{"compound": "monoclinic YLuH4S4Cl2", "space_group": "Pm", "method": "AM05", "average electron effective mass [m_e]": 0.71}